DFT results

zinc-blende AlAs in F-43m, C on As's site next to a vacancy of As, charge 0, Cs symmetry | PBEsol at r²SCAN's lattice (remark: the defect has a further local mode, which wasn't calculated) | average C–Al bond length (3 bonds of the defect C, 64-site supercell, single k-point): 2.005 Å